1. MgAg3ZnGa (space group P2_1/m, #11): DFT (r2SCAN) V/N 17.0 Å³/atom
2. Nb3Ti3Ge2Si (space group P-62m): MS-B86bl theoretical band gap Eg 0.00 eV
3. Sc3Pd2Zn7 (space group C2/m), Cd substituting for Pd, 1 in 6: DFT (PBEsol) energy of substitution 0.85 eV
4. CoPd2 (space group I4/mmm, #139): SOGGA theoretical band gap Eg 0.00 eV
5. MnN (space group I4/mmm, #139), P-on-N substitution, 1 in every 16 substituted: DFT (PBEsol) energy of substitution 2.53 eV
6. Sn2Te2Se (space group R-3m), sheet, 1 layer: r2SCAN+rVV10 average nearest-neighbor distance ⟨dNN⟩ 2.932 angstrom, out-of-plane distance between the outermost atoms 6.799 angstrom, length of lattice vector a 4.164 angstrom
7. Hf2Cu2GeSiSb2 (space group P-4m2, #115): DFT (r2SCAN) length of lattice vector a 3.798 angstrom, c 10.15 angstrom, crystal density 9.393 g/cm^3, average nearest-neighbor distance ⟨dNN⟩ 2.703 angstrom, Sb–neighbour distance averaged over the 8 closest atoms 2.784 angstrom
8. ScInAl2N4 (space group Pmm2, #25), Zn-on-Al substitution (site 1 of 2), 1 in every 8 substituted: M08-HX theoretical energy of the lowest unoccupied state relative to the highest occupied state 0.000 eV
9. InGa4As4Sb (space group Cm, #8), neutral As monovacancy (site 4 of 4), supercell of 30 atoms: rVV10 theoretical energy of the lowest unoccupied state relative to the highest occupied state 0.000 eV
10. Ca2MgRh3 (10-10) surface (space group P6_3/mmc, #194), thickness t = 9.5 Å: hybrid DFT (HSE06) (remark: doubtful: it includes the strain energy of another functional's geometry) E_surf 1.18 J/m2
11. LaPd7 (space group Fm-3m, #225): optB88-vdW density of states within about 0.4 eV of the Fermi energy 1.073 states/eV per atom
12. Ca4Al6O13 (space group I-43m, #217), Ni-on-Al substitution, 1 in every 12 substituted: hybrid DFT (HSE06) length of lattice vector a 8.813 angstrom, average of the 4 shortest interatomic distances from the doping site 1.830 angstrom, atomic volume change ΔΩ/Ω0 0.492 %
13. Cs2TaBrCl3I2 (space group Fmm2, #42): r2SCAN+SOC V/N 36.9 Å³/atom
14. Ni6GaAl5 (space group Cmmm, #65): DFT (PBEsol) V/N 11.7 Å³/atom
15. SrCu3Ge2 (100) surface (space group C2/m, #12), thickness t = 14.2 Å: hybrid DFT (HSE06) theoretical band gap Eg 0.00 eV
16. MgIrZn2 (100) surface (space group I4/mmm, #139), thickness t = 5.7 Å: HISS+SOC theoretical band gap Eg 0.00 eV
17. Pd7Cu5 (space group C2/m), (100) surface, 7.2 Å film: HSE12s (remark: doubtful: the cells may differ in a second way, such as a distortion that only some of them made, so their differences needn't come from the stated change) work function 4.78 eV
18. FeCo3Ga2 (110) surface (space group P4/mmm, #123), thickness t = 8.0 Å: HSE12s (remark: doubtful: it includes the strain energy of another functional's geometry) E_surf 0.95 J/m2
19. Ni5Cu4 (001) surface (space group I4/mmm, #139), thickness t = 7.0 Å: MEAM (force field) E_surf 1.62 J/m2
20. Sn2S3Se (space group Cm, #8), two-dimensional (2D) nanosheet, 2 layers thick: r2SCAN+D3(BJ) cleaving energy 0.30 J/m2
21. Sn3Ge5Se5Te3 (space group Cm, #8): DFT-LDA theoretical maximum gap around the Fermi energy 0.554 eV, theoretical energy of the lowest unoccupied state relative to the highest occupied state 0.554 eV
22. Ti4As3 (space group I-43d): DFT (PBEsol) density of states within about 0.4 eV of the Fermi energy 0.784 states/eV per atom
23. PrNi2In (space group Pmma): hybrid DFT (HSE06) net spin moment 0.53 μ_B/atom
24. sphalerite-type CdSe (110) surface, thickness t = 6.5 Å: r2SCAN+rVV10 EA 4.06 eV; vs lab value: CdSe (hexagonal, P63mc): electron affinity = 4.95 eV
25. AgCu2Al2In2 (space group Amm2, #38): PET-OMat-S (machine-learned potential) V/N 17.8 Å³/atom
26. ZrTiPd (space group P4/nmm), (001) surface, 10.5 Å film: DFT (r2SCAN) work function 4.16 eV
27. NbMo3S4Se4 (space group P-6m2, #187), neutral S on the Se site (next to 3 Mo), supercell of 36 atoms: r2SCAN+D3(BJ) average outward movement of the atoms coordinating the defect site -0.038 angstrom, max. displacement of host atoms 0.038 angstrom
28. Sr3TaAl2O9 (space group P-3m1, #164), Ba-on-Sr substitution (site 2 of 2), 1 in every 9 substituted: DFT (PBEsol) energy of substitution 0.40 eV
29. Y3Zn2Ga (space group P4/mmm), neutral O interstitial, 24-atom cell: DFT (PBEsol) density of states within about 0.4 eV of the Fermi energy 0.692 states/eV per atom
30. Pt2S2SeTe (space group P2_1/m, #11), Br-on-S substitution (site 1 of 2), 1 in every 8 substituted: r2SCAN+D3(BJ) length of lattice vector a 5.350 angstrom, lattice constant b 3.730 angstrom, c 12.89 angstrom, average of the 3 shortest interatomic distances from the doping site 2.658 angstrom, atomic volume change ΔΩ/Ω0 1.042 %
31. Ca2MgAg3Al4 (space group P-4m2, #115), neutral Ag monovacancy (5-fold site), supercell of 30 atoms: DFT (PBEsol) average outward movement of the atoms coordinating the defect site -0.107 angstrom, max. displacement of host atoms 0.115 angstrom
32. MgY4In3 (space group I4/mmm, #139): DFT (r2SCAN) V/N 26.5 Å³/atom